Crystal; Symmetry; System; Method; Remark; Formation enthalpy [eV]
zincblende BeSe; F-43m, no. 216; neutral selenium self-interstitial, supercell size: 54 atoms, chemical potential limit: Se-rich; PBEsol; doubtful; 4.26
Al4GaAs4Sb; Cm, no. 8; neutral arsenic vacancy (site 4 of 4), 30-atom supercell, elemental reference states; TPSS; doubtful: it includes the strain energy of another functional's geometry; 3.76
β-BiKS2; -; neutral bismuth on the potassium site, 28-atom supercell, elemental reference states; PBE; -; 3.06
TiPtSi; I-4m2; neutral Pt vacancy, under -0.8% of biaxial strain in the (001) plane (on the ordered crystal's own axes), 24-atom cell, from the pure elements; LDA; doubtful: it includes the strain energy of another functional's geometry; 4.10
ordered W0.5Mo0.5Te2; P-6m2, no. 187; neutral tellurium vacancy (next to 3 Mo), 24-atom supercell, elemental reference states; MACE-MPA-0 (machine-learned potential); doubtful: it includes the strain energy of another functional's geometry; 2.23
tetragonal AuCsCl3 perovskite; I4/mmm, no. 139; neutral chlorine self-interstitial, 30-atom supercell, elemental reference states; PET-OMat-S+D3(BJ) (machine-learned potential); -; -0.02
FeNiB2; Pmn21; neutral B vacancy (next to 2 B, 3 Fe and 4 Ni), 32-atom cell, from the pure elements; MACE-MPA-0 (machine-learned potential); -; 0.47
NbTaLi2O6; R3, no. 146; neutral niobium vacancy, 40-atom supercell, elemental reference states; SevenNet-l3i5 (machine-learned potential); -; 16.36
GaNiS2Br2; Pmm2, no. 25; neutral nickel vacancy, 24-atom supercell, elemental reference states; rVV10; -; 2.23
ordered Ge0.5Si0.5O2; P21/c, no. 14; neutral silicon vacancy, 36-atom supercell, elemental reference states; PET-OMat-S (machine-learned potential); -; 13.76
V3Mn3Ga2N2; P-4m2; neutral Mn-on-Ga antisite (next to 4 Mn and 8 V), 40-atom cell, from the pure elements; PET-OMat-S (machine-learned potential); -; 0.41
ordered Mg0.5Zn0.5Se; P3m1, no. 156; neutral zinc vacancy, 36-atom supercell, elemental reference states; SevenNet-0 (machine-learned potential); -; 2.67
SnCd2GeO6; R3, no. 146; neutral cadmium vacancy (site 2 of 2), 40-atom supercell, elemental reference states; PET-OMat-S (machine-learned potential); -; 4.76
H4CdZnO4; P2/m; neutral O vacancy (3-fold site), 30-atom cell, from the pure elements; r²SCAN+D3(BJ); -; 3.41
ordered In0.5Al0.5N; I-42d, no. 122; neutral indium vacancy, 32-atom supercell, elemental reference states; r2SCAN; -; 6.04
zincblende InP; -; neutral indium vacancy, supercell size: 32 atoms, chemical potential limit: P-rich; r2SCAN; -; 4.08
ZnHg3MgTe5; Imm2, no. 44; neutral zinc on the mercury site (site 3 of 3), 30-atom supercell, elemental reference states; r²SCAN+rVV10; doubtful: it includes the strain energy of another functional's geometry; -0.76
HfSSe; -; neutral hafnium vacancy in a sheet, 36-atom supercell, elemental reference states; SevenNet-l3i5+D3(BJ) (machine-learned potential); -; 7.49
ordered AlAs0.5Sb0.5; P-4m2, no. 115; neutral aluminum vacancy (next to 2 As and 2 Sb), 32-atom supercell, elemental reference states; PET-OMat-S (machine-learned potential); -; 2.87
ferroelectric LiTaO3; R3c; neutral Li-on-Ta antisite, 40-atom cell, from the pure elements; MACE-MPA-0+D3(BJ) (machine-learned potential); -; 12.72
Ga2Ca; P63/mmc, no. 194; neutral calcium vacancy, supercell size: 24 atoms, chemical potential limit: Ga-rich; PBE+D3(BJ); doubtful: it includes the strain energy of another functional's geometry; 0.84
PdFeSi4; R-3m, no. 166; neutral palladium on the iron site, 24-atom supercell, elemental reference states; PBEsol; -; 0.71
SnSi2Ge3; I-4m2, no. 119; neutral tin vacancy, 30-atom supercell, elemental reference states; PBEsol; -; 1.51
SrAu2O4; I41/a; neutral Sr vacancy, 28-atom cell, from the pure elements; PBEsol; -; 9.09